Simulation summary

[PBE] Rb4SeS4 (P-43m) (remark: doubtful): directionally averaged hole effective mass (harmonic mean) = 6.748 m₀
[PBEsol+U] CuPb2O2Br (R-3m): directionally averaged hole effective mass (harmonic mean) = 1.044 m₀
[PBE+D3(BJ)] W4S7Se (P3m1), +1.8% shear strain between [1-100] and [0001]: directionally averaged hole effective mass (harmonic mean) = 0.813 m₀, energy relative to the unstrained structure = 0.388 meV atom⁻¹, τ = 0.398 GPa
[PBE] Zn2MgO3 (Cm), -1% uniaxial strain parallel to [010]: directionally averaged hole effective mass (harmonic mean) = 0.704 m₀, energy relative to the unstrained structure = 0.505 meV atom⁻¹, applied uniaxial stress (σ > 0 for tension) = -1.232 GPa
[optB88-vdW] NbTaLiKO6 (C2): directionally averaged hole effective mass (harmonic mean) = 1.512 m₀
[LDA] lonsdaleite (C) (P6_3/mmc): directionally averaged hole effective mass (harmonic mean) = 0.465 m₀; vs observed: C (diamond, Fd-3m): hole mass 1.1 m_e (300 K)
[WC] Ca2ZrSnO6 (P4/mmm) (remark: doubtful): directionally averaged hole effective mass (harmonic mean) = 1.415 m₀
[r2SCAN+rVV10] Mg4CdS3Se2 (R3m): directionally averaged hole effective mass (harmonic mean) = 0.669 m₀